DFT results

r2SCAN gives Y4MnOSe6 (space group P6_3mc) an isochoric specific heat at 298 K of 0.314 J/(g K).
r2SCAN gives HfRuGe (space group P-62m) a highest mode slope of 2.8 cm-1/GPa, a highest mode Gruneisen parameter of 1.99, a least Gruneisen parameter of modes from 50 cm-1 of 1.22 and a bulk modulus of 202 GPa.